Simulation summary

| crystal | symmetry | functional | reflectivity for light of wavelength 450 nm [%] | reflectivity for light of wavelength 550 nm [%] | reflectivity for light of wavelength 633 nm [%] | reflectivity for light of wavelength 650 nm [%] |
|---|---|---|---|---|---|---|
| Ba₄Pt₃Zn | Pmm2 | r2SCAN meta-GGA | 44 | 43 | 43 | 43 |
| PdTeSe₄ | C2/m | r2SCAN+rVV10 | 59 | 57 | 52 | 53 |
| Zr₄PdAs | P4/mcc | r2SCAN meta-GGA | 50 | 57 | 58 | 58 |
| CaZnGaAl₂ | I4mm | r2SCAN meta-GGA | 58 | 60 | 55 | 54 |